Simulation summary

Compound, Space group, Theory, Fe 3d PDOS per atom integrated over occupied states, Centroid of the occupied Fe 3d PDOS (E_VBM = 0) [eV], Ge 4s PDOS per atom integrated over occupied states, Centroid of the occupied Ge 4s PDOS (E_VBM = 0) [eV], Ge 4p PDOS per atom integrated over occupied states, Centroid of the occupied Ge 4p PDOS (E_VBM = 0) [eV]
FeGeSi30, P1, r²SCAN, 7.0, -1.08, 1.3, -9.01, 2.8, -3.31